Calculated properties

Fe$_3$CoN$_4$ (P-43m, #215) by TM => density of states within about 0.4 eV of the Fermi level 0.565 states/eV per atom, energy of mixing from CoN and FeN in the F-43m structure -19.47 meV/atom